Calculations on an F atom (bonded to P; one of 3 alike) of gaseous phosphorus trifluoride (PF3) (single molecule in vacuum) with r2SCAN+rVV10 yield a d_F-P of 1.57 Å.